Computed values

With DFT (r2SCAN), we obtain for a Be–Sn defect pair (Be_In–Sn_In) in zinc-blende InP (#216) (charge 0, Cs symmetry, local vibrational mode: the 2nd highest of 6) a mode kinetic energy fraction on the defect Be of 0.82, a fraction of the mode's kinetic energy on a P atom 2.28 Å from the defect's Be atom of 0.07, a greater of the fractional contributions to the mode kinetic energy from the 2 P neighbours 2.26 Å away from the Be of the defect of 0.04, a lesser of the fractional contributions to the mode kinetic energy from the 2 P neighbours 2.26 Å away from the Be of the defect of 0.04 and an angle between ⟨100⟩ and the displacement of the defect Be atom of 22 °.